{"formula": "TiW₂Al₅", "sg": "P4/mmm, tetragonal", "xc": "MACE-MPA-0 (machine-learned potential)", "Hill-averaged shear modulus G_H [GPa]": 41.61, "Young's modulus E in the Hill approximation [GPa]": 115.1, "elastic tensor component C11 [GPa]": 186.8, "elastic tensor component C12 [GPa]": 185.0, "elastic tensor component C13 [GPa]": 114.8, "elastic tensor component C33 [GPa]": 268.9}
{"formula": "MnMo₅", "sg": "Cmmm, orthorhombic", "xc": "r2SCAN+rVV10", "remark": "not the ground state", "atomic volume [Å³/atom]": 15.2}